Simulation summary

| Compound | Space group | Case | Method | Remark | Result |
|---|---|---|---|---|---|
| Ni2Al3 | P-3m1 | Ni randomly substituted for Al, defect-to-lattice-site ratio 12.0:100, corresponding to 20% of the aluminum positions | DFT-PBEsol | - | volumetric mass density 5.54 g cm⁻³; volume dilatation referred to a perfect lattice of as many sites (uncertain by no less than 0.5 percentage points) -3.2 % |
| solid Al(py)Br3 | - | molecular crystal, space group P21/c, 4 formula units per primitive cell | rev-vdW-DF2 | - | dens. 2.351 g cm⁻³; unit-cell length along the unique axis 16.099 Å |
| tetragonal (P42/nmc) Hf0.5Zr0.5O2 with Al on 12.5% of the cation sites and compensating vacancies on 3.12% of the O sites | - | clamped to the polar phase's (001) plane at 0% biaxial strain, in its own lowest orientation, one quasi-random Hf14Zr14Al4O62 cell | r2SCAN+rVV10 | the tetragonal cell is distorted, and is tetragonal only on average | crystallographic density 7.680 g cm⁻³; effective polar vibrational mode frequency 281 cm⁻¹ |
| t-Hf0.5Zr0.5O2:La (P42/nmc) with 6.25% La on the cation sublattice and 1.56% charge-compensating V_O on the O sublattice | - | ε_xx = ε_yy = -3% referred to the polar phase's (111) plane, this phase's own lowest-energy orientation, one SQS realization, Hf15Zr15La2O63 | r2SCAN+rVV10 | the tetragonal cell is distorted, and is tetragonal only on average | crystallographic density 7.937 g cm⁻³; effective polar vibrational mode frequency 111 cm⁻¹ |
| solid Ru(C5H4F)2 (C5H4F has SMILES Fc1cc[cH-]c1) | - | molecular crystal, space group P21/c, 4 formula units per primitive cell, hypothetical packing copied from the Fe analogue | rev-vdW-DF2 | - | dens. 2.205 g cm⁻³; unit-cell length along the unique axis 10.555 Å; frequency of the lowest optical mode at the Γ point 35 cm⁻¹ |
| polar orthorhombic (Pca21) HfO2 with Sc on 6.25% of the cation sites, compensating vacancies on 1.56% of the O sites and uncompensated vacancies on 3.12% of the O sites | - | stress-free, one quasi-random Hf30Sc2O61 cell | r2SCAN+rVV10 | - | crystallographic density 10.099 g cm⁻³; effective polar vibrational mode frequency 314 cm⁻¹ |
| Al-substituted polar orthorhombic ZrO2 with Al on 6.25% of cation sites and 1.56% of the O sites vacant to compensate it | - | (111) film, +1% epitaxial strain, one Zr30Al2O63 SQS supercell | r2SCAN+rVV10 | - | crystallographic density 5.815 g cm⁻³; effective polar vibrational mode frequency 276 cm⁻¹ |
| wz-AlN:Zn,Hf with 8.33% Zn and 8.33% Hf as percentages of all cation sites | - | (0001) film, -2% epitaxial strain, one Al40Zn4Hf4N48 SQS supercell | r2SCAN+rVV10 | - | crystallographic density 4.471 g cm⁻³; effective polar phonon frequency perpendicular to c 662 cm⁻¹; effective polar-mode frequency along the c-axis 561 cm⁻¹ |
| gadolinium-doped ZrO2, monoclinic P21/c polymorph, 6.25% cation-site substitution, 1.56% of O sites vacant as compensation | - | ε_xx = ε_yy = 0% referred to the polar phase's (001) plane, this phase's own lowest-energy orientation, one SQS realization, Zr30Gd2O63 | r2SCAN+rVV10 | - | crystallographic density 5.964 g cm⁻³; effective polar vibrational mode frequency 346 cm⁻¹ |
| tetragonal (P42/nmc) Hf0.5Zr0.5O2 with Y on 12.5% of the cation sites, Ge on 6.25% of the cation sites and compensating vacancies on 3.12% of the O sites | - | stress-free, one quasi-random Hf13Zr13Y4Ge2O62 cell | r2SCAN+rVV10 | the tetragonal cell is distorted, and is tetragonal only on average | crystallographic density 7.747 g cm⁻³; effective polar vibrational mode frequency 236 cm⁻¹ |
| solid Al(C7H13N2)(Me)2 (C7H13N2 has SMILES CN=C(C)C=C(C)[N-]C) | - | molecular crystal, space group Pmmn, 2 formula units per primitive cell | rev-vdW-DF2 | - | dens. 1.126 g cm⁻³; smallest unit cell dimension 7.383 Å; second-largest lattice constant 7.988 Å; largest of the lattice parameters a, b and c 9.112 Å; frequency of the lowest optical mode at the Γ point 19 cm⁻¹ |
| solid Cu(C7H11N2)(C6H12) (C7H11N2 has SMILES CC([NH-])=CC1=NCCC1, C6H12 has SMILES C=CC(C)(C)C) | - | molecular crystal, space group P212121, 4 formula units per primitive cell | rev-vdW-DF2 | - | dens. 1.353 g cm⁻³; smallest unit cell dimension 5.513 Å; second-largest lattice constant 12.524 Å; largest of the lattice parameters a, b and c 19.257 Å |
| solid Al(thf)Cl3 | - | molecular crystal, space group P21, hypothetical packing copied from the Ga analogue | rev-vdW-DF2 | - | dens. 1.578 g cm⁻³; unit-cell length along the unique axis 10.317 Å; frequency of the lowest optical mode at the Γ point 28 cm⁻¹ |
| polar orthorhombic (Pca21) Hf0.5Zr0.5O2 with Si on 6.25% of the cation sites | - | stress-free, one quasi-random Hf15Zr15Si2O64 cell | r2SCAN+rVV10 | - | crystallographic density 7.935 g cm⁻³; effective polar vibrational mode frequency 292 cm⁻¹ |
| wurtzite Al0.67Sc0.33N with Ca on 2.08% of the cation sites and Hf on 2.08% of the cation sites | - | stress-free, one quasi-random Al30Sc16HfCaN48 cell | r2SCAN+rVV10 | - | crystallographic density 3.575 g cm⁻³; effective polar phonon frequency perpendicular to c 603 cm⁻¹; effective polar-mode frequency along the c-axis 481 cm⁻¹ |
| monoclinic (P21/c) ZrO2 with Ga on 3.12% of the cation sites and F on 1.56% of the anion sites | - | stress-free, one quasi-random Zr31GaO63F cell | r2SCAN+rVV10 | - | crystallographic density 5.813 g cm⁻³; effective polar vibrational mode frequency 349 cm⁻¹ |